Simulation summary

| formula | space group | case | theory | result |
|---|---|---|---|---|
| In3AlP4 | P-43m | - | r2SCAN+rVV10 | calculated E$_P$ at the smallest direct gap 13.02 eV |
| MgHg$_2$CdTe$_4$ | I$\bar{4}$2m, #121 | - | r2SCAN+rVV10 | calculated E$_P$ at the smallest direct gap 7.02 eV |
| NaTaN$_2$ | R$\bar{3}$m, #166 | gap: HSE06, wavelength: 589, thickness: 500 | r2SCAN | calculated E$_P$ at the smallest direct gap 3.93 eV |
| MnIn2F6 | P-1 | - | r2SCAN+rVV10 | calculated E$_P$ at the smallest direct gap 0.37 eV |
| delafossite cuprous ferrite | R$\bar{3}$m, #166 | gap: HSE06, wavelength: 589, thickness: 50 | r2SCAN+U | calculated E$_P$ at the smallest direct gap 0.30 eV |
| RbPbIO$_6$ | P312, #149 | - | r2SCAN | calculated E$_P$ at the smallest direct gap 0.02 eV |
| calcite LuBO3 | R-3c | gap: HSE06, wavelength: 470, thickness: 500 | r2SCAN | calculated E$_P$ at the smallest direct gap 0.34 eV |
| ferrous oxide | C2/c, #15 | gap: HSE06, wavelength: 496, thickness: 200 | r2SCAN+U | calculated E$_P$ at the smallest direct gap 0.00 eV |
| rhombohedral SbSiTe3 | #148 | - | r2SCAN+D4 | calculated E$_P$ at the smallest direct gap 0.85 eV |
| columbite-type nickel metavanadate | - | - | r2SCAN+U | calculated E$_P$ at the smallest direct gap 0.04 eV; calculated blueshift of the optical absorption onset from the electronic band gap 0.19 eV; refractive-index anisotropy at 589 nm 0.437; n at 589 nm 3.36 |
| AgZn$_2$InTe$_4$ | I$\bar{4}$, #82 | - | r2SCAN | calculated E$_P$ at the smallest direct gap 8.74 eV |
| Cs$_2$IrOCl$_5$ | Cmcm, #63 | gap: HSE06, wavelength: 589, thickness: 500 | r2SCAN | calculated E$_P$ at the smallest direct gap 0.00 eV |
| Ba$_2$ZnAs$_2$ | Ibam, #72 | - | r2SCAN | calculated E$_P$ at the smallest direct gap 1.02 eV |
| Mg$_4$Te$_3$Se | Pmn2$_1$, #31 | gap: G0W0, wavelength: 589, thickness: 30 | r2SCAN | calculated E$_P$ at the smallest direct gap 7.51 eV |
| MgCd4S5 | I-4 | - | r2SCAN | calculated E$_P$ at the smallest direct gap 8.55 eV |
| cadmium orthosilicate | R$\bar{3}$, #148 | - | r2SCAN | calculated E$_P$ at the smallest direct gap 0.00 eV |
| PaTaO5 | C2/c | - | r2SCAN | calculated E$_P$ at the smallest direct gap 0.00 eV |
| NaSi$_2$N$_3$ | Cmc2$_1$, #36 | - | r2SCAN | calculated E$_P$ at the smallest direct gap 0.09 eV |
| KCuO | I4/mmm, #139 | gap: G0W0, wavelength: 193, thickness: 500 | r2SCAN+U | calculated E$_P$ at the smallest direct gap 0.00 eV |
| KCuS | Pnma, #62 | gap: HSE06, wavelength: 589, thickness: 500 | r2SCAN+rVV10 | calculated E$_P$ at the smallest direct gap 2.34 eV |
| Na$_3$MoO$_4$ | Pmn2$_1$, #31 | - | r2SCAN+U | calculated E$_P$ at the smallest direct gap 0.01 eV; calculated blueshift of the optical absorption onset from the electronic band gap 0.22 eV; refractive-index anisotropy at 589 nm 0.016; n at 589 nm 1.86 |
| zinc-blende ZnSe | F$\bar{4}$3m, #216 | - | r2SCAN+rVV10 | calculated E$_P$ at the smallest direct gap 13.21 eV |
| Mn$_5$O$_8$ | C2/m, #12 | gap: HSE06, wavelength: 589, thickness: 50 | r2SCAN+U | calculated E$_P$ at the smallest direct gap 0.22 eV |
| geikielite (magnesium metatitanate) | R$\bar{3}$, #148 | gap: HSE06, wavelength: 589, thickness: 500 | r2SCAN | calculated E$_P$ at the smallest direct gap 0.01 eV |
| CuNiMnO4 | Imma | - | r2SCAN+U | calculated E$_P$ at the smallest direct gap 0.14 eV; calculated blueshift of the optical absorption onset from the electronic band gap 0.11 eV; refractive-index anisotropy at 589 nm 0.444; n at 589 nm 2.82 |
| Ge4TeS3 | P-1 | gap: HSE06, wavelength: 589, thickness: 500 | r2SCAN+rVV10 | calculated E$_P$ at the smallest direct gap 0.05 eV |
| fergusonite LuNbO4 | C2/c | - | r2SCAN | calculated E$_P$ at the smallest direct gap 0.00 eV |
| Cu2ZnGeTe2S2 | C2 | - | r2SCAN+rVV10 | calculated E$_P$ at the smallest direct gap 2.25 eV |
| Na$_5$AsSe$_4$Br$_2$ | Amm2, #38 | gap: G0W0, wavelength: 589, thickness: 500 | r2SCAN | calculated E$_P$ at the smallest direct gap 0.00 eV |
| Cd$_4$BeS$_5$ | I$\bar{4}$, #82 | gap: HSE06, wavelength: 589, thickness: 30 | r2SCAN | calculated E$_P$ at the smallest direct gap 8.70 eV |
| potassium tellurite | P$\bar{3}$, #147 | gap: HSE06, wavelength: 589, thickness: 500 | r2SCAN | calculated E$_P$ at the smallest direct gap 0.75 eV |
| La$_7$Nb$_3$W$_4$O$_{30}$ | P$\bar{1}$, #2 | - | r2SCAN | calculated E$_P$ at the smallest direct gap 0.01 eV |